## unsupported 2-cation-layer HfO₂ (001) slab cleaved from the tetragonal P42/nmc phase, indexing cell: 3.6 × 3.6 × 5.2 Å, in-plane lattice: relaxed, reference area: as cut, surfaces: bare, symmetry: fixed
r2SCAN on r2SCAN+rVV10 geometries results
remark: not checked against measurements; keeps its phase only while its symmetry is held
surface energy (mean of both faces): 0.8 J/m²
energy relative to the bulk monoclinic (P21/c) phase: 753.1 meV per cation
magnitude of the difference between its faces' vacuum levels: 0.00 eV

## isolated slab with 6 metal-atom layers built from bulk ferroelectric Pca21 ZrO₂ in the (010) orientation, polar along c, each face carrying 2 HF per 27 Å² surface cell
r2SCAN on r2SCAN+rVV10 geometries results
remark: not checked against measurements
surface energy (mean of both faces, relative to the crystal and free HF at 0 K): -0.9 J/m²
energy relative to the bulk monoclinic (P21/c) phase and free HF at 0 K: -200.8 meV per cation
energy of the crystal that it was cut from relative to the bulk monoclinic (P21/c) phase: 50.0 meV per cation
energy change from the bare film (per HF taken up, negative if favorable): -2.311 eV